First-principles data

Calculations on the F + As system (two neutral atoms in free space) (lowest electronic state found, head-on collision, by centre-of-mass energy) with scalar-relativistic ωB97M-V (remark: not checked against measurements) yield a minimum approach distance at an energy of 1000 eV of 0.4193 Å and a minimum approach distance at an energy of 3000 eV of 0.2736 Å. With scalar-relativistic MP2, we obtain for an isolated neutral Xe–Xe atom pair (lowest electronic state found, head-on collision, by centre-of-mass energy) (remark: the same calculation in r2SCAN missed its lab check on noble gases' repulsion below 80 eV) a minimum approach distance at an energy of 1 eV of 2.984 Å, a minimum approach distance at an energy of 3 eV of 2.629 Å, a minimum approach distance at an energy of 10 eV of 2.205 Å, a minimum approach distance at an energy of 30 eV of 1.801 Å, a minimum approach distance at an energy of 100 eV of 1.377 Å and a minimum approach distance at an energy of 300 eV of 1.048 Å.